At the r2SCAN level, Al₂O₈TaV (#82) shows a calculated band gap of 2.4 eV.